Computed values

Within r2SCAN+rVV10, the band of the C-H stretch of CH3 bonded to C (one mode per cell) at the reacting site before the step (O)2Hf(NEtMe)2* + H2O → (O)2Hf(NEtMe)(OH)* + HNEtMe (earlier: Hf(NEtMe)4 binds at O-H and loses NEtMe as HNEtMe, then the grafted group loses NEtMe as HNEtMe to another O-H) on a-SiO2 with 4.1 surface OH sites per nm² (simulation cell of 1.5 nm²) (remark: such values missed their lab check in r2SCAN+rVV10; one small patch, and a learned potential made the glass) is found to have a harmonic wavenumber of 3076 cm-1, an anharmonic wavenumber (Morse estimate) of 2950 cm-1 and a harmonic wavenumber with D in place of H of 2270 cm-1.
Within r2SCAN+rVV10, the band of the O-H stretch of OH bonded to two Hf (one mode per cell) at the reacting site before the step O-H* + O-MoO2Cl* → (O)2MoO2* + HCl (earlier: MoO2Cl2 binds at O-H and loses Cl as HCl) on hydroxylated monoclinic HfO2(001) slab carrying 7.6 bridging OH groups per square nanometer (simulation cell of 1.1 nm²) (remark: such values missed their lab check in r2SCAN+rVV10) is found to have a harmonic wavenumber of 3833 cm-1, an anharmonic wavenumber (Morse estimate) of 3647 cm-1 and a harmonic wavenumber with D in place of H of 2792 cm-1.
Within DFT (PBEsol), the band of the antisymmetric N-H stretch of NH2 bonded to Hf (one mode per cell) at the reacting site before the step N-Hf(NH2)(NEtMe)2* + NH3 → N-Hf(NH2)2(NEtMe)* + HNEtMe (earlier: Hf(NEtMe)4 binds at N-H and loses NEtMe as HNEtMe, then NH3 replaces the grafted group's NEtMe with NH2, releasing HNEtMe) on β-Si3N4(0001) with 6.0 NH2/nm² and 6.0 NH/nm² (simulation cell of 1.5 nm²) (remark: such values missed their lab check in r2SCAN+rVV10) is found to have a harmonic wavenumber of 3485 cm-1.